Task: estimate the r2SCAN result for a nitrogen-for-oxygen substitution complexed with an oxygen monovacancy in cuprite cuprous oxide (charge -1, Cs but nearly C3v symmetry) (remark: the structure may be metastable in r2SCAN).
Answer: mean N–Cu distance (defect N to 4 Cu neighbours) 1.805 Å and total spin magnetic moment 0 μB